Computed values

At the DFT (r2SCAN) level, manganese monoboride (MnB) (Cmcm) (biaxially strained by +1% in the (001) plane) shows a near-Fermi-level density of states (DOS, window half-width ≈ 0.2 eV) of 0.352 states/eV per atom, a ⟨v_F⟩ of 3.409 10⁵ m/s, a spin polarization ratio near the Fermi energy of 11.03 % and a maximum spin magnetic moment on a single atom of 2.351 μ_B.
At the vdW-DF-cx level, CrGeAl2 (I4/mmm) shows a near-Fermi-level density of states (DOS, window half-width ≈ 0.4 eV) of 0.583 states/eV per atom and a maximum spin magnetic moment on a single atom of 2.007 μ_B.
At the HSE12s level, Cr2 F7 K1 (Cmmm) (remark: not the ground state) shows a maximum spin magnetic moment on a single atom of 2.616 μ_B.
At the hybrid DFT (HSE06) level, Hf1 O8 Ta1 Ti2 (C2/m) shows a magnetic moment per atom of 0.08 μB per atom.
At the rev-vdW-DF2 level, Nb2 Pd1 S6 (C2/m) (uniaxial [010] strain of -1%) shows a near-Fermi-level density of states (DOS, window half-width ≈ 0.2 eV) of 0.171 states/eV per atom.
According to DFT-LDA, C20H10Br8O4 (P-1) has a computed minimum direct band gap of 1.945 eV.
According to rVV10, C50H56F4N4S2 (P-1) has a computed energy gap of 0.41 eV.
According to optB88-vdW, TaPt6Ge (P4/mmm) has a near-Fermi-level density of states (DOS, window half-width ≈ 0.2 eV) of 0.684 states/eV per atom.
According to DFT-LDA, Al1 Cu2 Ti1 (Fm-3m) (biaxially strained by +2.4% in the (111) plane) has a near-Fermi-level density of states (DOS, window half-width ≈ 0.2 eV) of 0.458 states/eV per atom and a ⟨v_F⟩ of 4.648 10⁵ m/s.
At the hybrid DFT (HSE06) level, Cl3 F1 K2 V1 (Immm) (ferromagnetic) shows a maximum spin magnetic moment on a single atom of 2.673 μ_B.
At the DFT (r2SCAN) level, Cl1 La1 O4 Sb2 (P4/mmm) shows a lowest zone-center optical phonon frequency (negative if imaginary) of 51.59 cm-1.
According to DFT (PBEsol), La1 Na2 Te4 Y1 (P2/m) has a computed minimum direct band gap of 1.207 eV.
At the DFT-LDA level, C22H18B2 (P21/c) (under 4 GPa) shows a computed energy gap of 1.75 eV.
At the r2SCAN+D3(BJ) level, Br6 Sn1 Zr1 (C2/m) shows a formation energy of -1.50 eV per atom.
According to DFT (PBEsol), Na3 Zn1 (Fm-3m) has a mean atomic volume of 27.1 Å³/atom.
At the MACE-MPA-0 (machine-learned potential) level, Ge1 Si5 (P2/c) (biaxially strained by +3% in the (001) plane) shows a mean atomic volume of 21.5 Å³/atom.
According to optB88-vdW, CrSn3 (I4/mmm) has a magnetic moment per atom of 1.01 μB per atom.
At the rev-vdW-DF2 level, Na2PdI6 (R-3) (remark: without LO-TO splitting) shows a maximum zone-center phonon frequency (no LO-TO splitting) of 192 cm-1.
According to SevenNet-0 (machine-learned potential), C6 Ti2 V3 W1 (C2/m) has a bulk modulus B_0 of 284 GPa.
At the DFT (PBEsol) level, AlSH (P-6m2) shows a density of 3.039 g/cm^3, an average distance from each atom to its closest neighbor of 2.134 angstrom, a cell length a of 3.315 angstrom, a c of 3.448 angstrom and an average Al-site bond length (3 nearest neighbors) of 1.914 angstrom.
According to hybrid DFT (HSE06), Ce2 Cl5 O2 (Cmmm) (biaxially strained by -1.5% in the (010) plane) has a computed energy gap of 0.00 eV.
According to PET-OMat-S (machine-learned potential), Cl3 Cs1 Ta1 (P63/mmc) has a mean atomic volume of 28.8 Å³/atom.
At the DFT (r2SCAN) level, Al1 Co2 Sn1 Zn2 (Amm2) shows a formation energy of -0.07 eV per atom.
At the DFT (PBEsol) level, Ac2NOCl (P3m1) shows an elastic stiffness coefficient c33 of 74.50 GPa, an elastic stiffness coefficient c44 of 31.18 GPa, an isotropic Poisson ratio (VRH) of 0.306, a polycrystalline longitudinal elastic wave velocity v_l of 3.689 km s⁻¹, a polycrystalline shear wave velocity of 1.949 km s⁻¹ and a θ_D^el of 229.5 K.